First-principles data

Task: estimate the DFT (r2SCAN) result for BaMnFeP2 in I-4m2.
Answer: E_form -0.9 eV/atom

Q: What does DFT (r2SCAN) give for YWMnSi2 in I-4m2?
A: The lightness (L*) is 75, the color coordinate a* is 0.00, the b* value is 5 and the C* value in CIELAB color space is 5.

Task: estimate the DFT (r2SCAN) result for the 99Ru Mössbauer spectrum of ScTi2Ru3 in P4/mmm.
Answer: mean isomer shift δ with respect to metallic ruthenium -0.01 mm/s

Task: estimate the r2SCAN+U result for Sr3CaMnO6 in R-3c.
Answer: single-crystal elastic constant C11 197 GPa, single-crystal elastic constant C12 72.1 GPa, single-crystal elastic constant C13 55.9 GPa, single-crystal elastic constant C33 263 GPa, single-crystal elastic constant C44 66.8 GPa and single-crystal elastic constant C14 3.0 GPa

Task: estimate the r2SCAN+rVV10 result for BaPtAl in P4/nmm.
Answer: bare intraband plasma frequency ħω_p 4.43 eV, smallest eigenvalue of the unscreened plasma frequency tensor 1.92 eV, energy of the lowest-lying plasmon 7.60 eV, −ε1/ε2 at 633 nm 0.47, percentage of solar radiation absorbed by an opaque slab 39 % and visible transmittance T_vis at a film thickness of 10 nm 34 %

Task: estimate the DFT (r2SCAN) result for SrPt2AlSi in I-4m2.
Answer: calculated bandgap 0.0 eV

Task: estimate the DFT (r2SCAN) result for MgAu10 in C2/m.
Answer: reflectance at 450 nm 42 %, reflectance at 550 nm 68 %, reflectance at 633 nm 88 % and reflectance at 650 nm 89 %

Task: estimate the DFT (r2SCAN) result for Gd3CoAl3Ge2 in P-62m.
Answer: net magnetization 0.0 μB/atom

Q: What does r2SCAN+rVV10 give for Rb4Hg3Cl10 in I4/mmm?
A: The hole eff. mass (ab plane) is 0.50 mₑ.

Task: estimate the r2SCAN+rVV10 result for Tl6MoBr12 in P-1.
Answer: DOS-weighted average of E − EF over occupied Br 4p states -2.35 eV

Task: estimate the DFT (r2SCAN) result for Hf4CuSi3 in Pmm2.
Answer: zz component of the Cu electric-field-gradient tensor in its principal axis system -2.61 ×10²¹ V/m², Cu-site field-gradient asymmetry parameter 0.33, Cu quadrupolar coupling constant CQ (absolute value) 13.9 MHz and highest pure quadrupole resonance frequency of copper 7.08 MHz

Q: What does DFT (r2SCAN) give for V7Fe in I4/mmm?
A: The net magnetization is 0.0 μB/atom.

Q: What does DFT (r2SCAN) give for CaSnF6 in Fm-3m?
A: The Pugh's ratio B/G is 2.50, the longitudinal sound velocity is 5.59 km/s, the vt is 2.86 km/s, the Debye velocity is 3.20 km/s, the TD is 359 K and the minimal lattice thermal conductivity (k_min) is 0.89 W/m·K.

Q: What does r2SCAN+rVV10 give for Cs2LiAcCl6 in Fm-3m?
A: The V/N is 31 A^3/atom.

Q: What does r2SCAN+U shifted to the HSE06 gap give for sodium nickel carbonophosphate in P21/m?
A: The refractive index for 589 nm light polarised parallel to the b-axis is 1.56, the 589 nm index of refraction with vibration direction approximately normal to (100) is 1.61 and the index of refraction at 589 nm for light polarized 4° from the c-axis is 1.64.

Task: estimate the DFT (r2SCAN) result for BaPd3Ge2 in P6/mmm.
Answer: mean atoms-in-molecules (AIM) charge on Ba 1.30 e, mean atoms-in-molecules (AIM) charge on Pd -0.50 e and mean atoms-in-molecules (AIM) charge on Ge 0.10 e

Task: estimate the r2SCAN shifted to the HSE06 gap result for K2ThGe2O6 in C2/m.
Answer: refractive index for 589 nm light polarised parallel to the b-axis 1.82, 589 nm refractive index along an indicatrix axis inclined at 7° to a 1.82 and refractive index at 589 nm nearly normal to the ab plane 1.83

Task: estimate the DFT (r2SCAN) result for Ba3BiSb2O9 in P-3m1.
Answer: worst-axis resistivity scaling figure of merit ρ0 × λ 71.2 ×10⁻¹⁶ Ω m²

Task: estimate the DFT (r2SCAN) result for Sr2ErReO6 in Fm-3m.
Answer: bulk modulus K 163 GPa

Q: What does DFT (r2SCAN) give for Ba2MgPt2 in Ibam?
A: The ratio of absorption cross-section to particle volume for a small sphere suspended in water at wavelengths of 400 to 700 nm is 18 μm²/μm³ and the ratio of absorption cross-section to particle volume for a small sphere suspended in water at wavelengths of 700 to 1350 nm is 9.5 μm²/μm³.

Q: What does DFT (r2SCAN) give for La3Pd7Au2 in R-3m?
A: The bare intraband plasma frequency ħω_p is 2.65 eV, the smallest eigenvalue of the unscreened plasma frequency tensor is 2.17 eV, the energy of the lowest-lying plasmon is 8.84 eV, the percentage of solar radiation absorbed by an opaque slab is 42 %, the visible transmittance T_vis at a film thickness of 10 nm is 23 % and the hyperbolic bandwidth is 0.00 eV.

Task: estimate the DFT (r2SCAN) result for Pt2AgSn in Fm-3m.
Answer: bare intraband plasma frequency ħω_p 7.86 eV, energy of the lowest-lying plasmon 16.77 eV, −ε1/ε2 at 633 nm 0.60, percentage of solar radiation absorbed by an opaque slab 32 %, visible transmittance T_vis at a film thickness of 10 nm 46 % and mean ε2 over 800–2500 nm (interband only, no Drude term) 4.1

Q: What does DFT (r2SCAN) give for CdSnP14 in Pnma?
A: The ∂Eg/∂p is -52.9 meV/GPa, the calculated dE_g/d ln V is 0.98 eV and the bulk modulus of elasticity is 18.6 GPa.

Q: What does r2SCAN shifted to the HSE06 gap give for AgPdO2 in I4122?
A: The refractive index perpendicular to the c axis at 589 nm is 2.32 and the n (E ∥ c, λ = 589 nm) is 2.36.

Q: What does DFT (r2SCAN) give for Sr2Mg3Ag2 in C2/m?
A: The mean atoms-in-molecules (AIM) charge on Sr is 1.26 e, the mean atoms-in-molecules (AIM) charge on Mg is 0.85 e and the mean atoms-in-molecules (AIM) charge on Ag is -2.52 e.

Task: estimate the DFT (r2SCAN) result for Mg2Co6C in Fm-3m.
Answer: V/N 11 A^3/atom

Q: What does DFT (r2SCAN) give for Lu2Ru3Si5 in P4/mnc?
A: The bare intraband plasma frequency ħω_p is 1.83 eV, the smallest eigenvalue of the unscreened plasma frequency tensor is 1.44 eV, the energy of the lowest-lying plasmon is 19.81 eV, the percentage of solar radiation absorbed by an opaque slab is 53 %, the visible transmittance T_vis at a film thickness of 10 nm is 24 % and the hyperbolic bandwidth is 0.00 eV.

Task: estimate the r2SCAN+rVV10 result for K3PaU2Te6 in C2/m.
Answer: total DOS at the Fermi energy calculated with SOC 0.35 per eV per atom

Task: estimate the DFT (r2SCAN) result for LaY2MgN in P4/mmm.
Answer: N 2p electron count per atom (filled states) 4.1 and DOS-weighted average of E − EF over occupied N 2p states -3.33 eV

Task: estimate the DFT (r2SCAN) result for Ca2CoNbO6 in P21/m.
Answer: average on-site plus induced spin moment μs per Co 3.75 Bohr magnetons

Task: estimate the r2SCAN+rVV10 result for Ba6Se5 in C2/m (remark: metallic, and in good metals electrons carry most of the heat).
Answer: Pugh's ratio B/G 1.69, longitudinal sound velocity 3.48 km/s, vt 2.00 km/s, Debye velocity 2.22 km/s, TD 195 K and minimal lattice thermal conductivity (k_min) 0.36 W/m·K

Task: estimate the DFT (r2SCAN) result for LaYPt4In2 in P-6m2.
Answer: shear modulus 39.4 GPa, tensile modulus 107 GPa, ν 0.35, ρ_calc 12.2 g cm⁻³, bulk modulus of elasticity 118 GPa and elastic anisotropy index Aᵁ 0.09